Compound & Theory & Remark & Log10 of the forward rate constant in s⁻¹ (200 °C) & Log10 of the forward rate constant in s⁻¹ (300 °C) & Log10 of the forward rate constant in s⁻¹ (400 °C) & Log10 of the backward rate constant in s⁻¹ (300 °C, per site at unit coverages) & Log10 of the reaction probability per collision from the gas (300 °C) \\
\hline
reaction Al(EtCp)* → Al* + (EtCp)* on Al/Ni-terminated NiAl(110) & harmonic transition-state theory on optB88-vdW//rev-vdW-DF2 & the same calculation in rev-vdW-DF2 missed its lab check on barriers & -4.8 & -1.6 & 0.6 & 10.8 & 0.0 \\